Calculated properties

Calculations on a neutral tellurium vacancy (next to 3 Sb and 3 Sn) in a sheet of SnBiSbTe₄ (28-site supercell) with GGA-PBEsol yield an ionization energy of 4.38 eV. With GGA-PBE, we obtain for a (010) slab of Al₆As₄SbP (Cm, monoclinic) (18.4 Å thick) an ionization energy of 5.17 eV. With HSE06@PBE, we obtain for a (112̄0) slab of Mg₂PBr (R3m, rhombohedral) (4.2 Å thick) an ionization energy of 5.84 eV. With GGA-PBE, we obtain for a (112̄0) slab of ordered GaP₀.₆As₀.₄ (R3m, rhombohedral) (4.0 Å thick) an ionization energy of 5.44 eV.